Calculated properties

compound  case  functional  remark  segregation energy from a substitutional site in bulk Rh (negative if bound) [eV]
Zn at the coincidence heterointerface of Rh(111) on Si-terminated 3C-SiC(111)  on the highest-compression Rh site, 1 solute per 0.75 nm², 4:3 surface-cell ratio, 30° in-plane rotation, SiC under 0.7% and 0.7% strain  DFT (r2SCAN)  not checked against measurements; an idealized interface, with no sites tried inside the SiC  -0.10